[HSE06] sodium cadmium tin selenide Na2CdSnSe4 [I-4]: theoretical energy gap = 2.26 eV
[r2SCAN] MgAl2SiC3 [P6_3mc]: theoretical energy gap = 2.06 eV